Simulation summary

r²SCAN+rVV10 predicts that I9Re2W (P21/m, no. 11) has a volume of 36.1 Å³ per atom.
r2SCAN gives As5SSc6 (C2/m, no. 12) an energy of formation of -1.71 eV per atom.
r²SCAN+rVV10 gives GaKSe2 (C2/c, no. 15) a volume of 27.9 Å³ per atom.
r2SCAN predicts that CCo3Sc (Pm-3m, no. 221) has a shear modulus of 92 GPa and a Young's modulus of 236 GPa.
r²SCAN+rVV10 gives SiTe2 (silicon ditelluride) (I41/acd, no. 142) a calculated band gap of 1.17 eV.
r2SCAN gives LiLuTe2 (P-3m1, no. 164) a bulk modulus of 35 GPa.
r2SCAN predicts that Co5Ir2 (C2/m, no. 12) has an energy of formation of 0.04 eV per atom.
r2SCAN predicts that the (001) facet of Cu2NiZn2 (I4/mmm, no. 139) (spin-unpolarized) has a surface energy of 1.48 J/m².
HSE06 gives Cs4MgO3 (P-1, no. 2) a calculated least direct gap of 2.63 eV and a calculated band gap with spin-orbit coupling of 2.63 eV.
r2SCAN gives As4InY3 (Pm-3m, no. 221) a volume of 24.6 Å³ per atom.
r2SCAN predicts that AlTi4Ge2AsO16 (Pmma) has a volume of 9.8 Å³ per atom.
r²SCAN+rVV10 gives Ge4InS4Se6Tl (I-4, no. 82) an energy of formation of -0.36 eV per atom.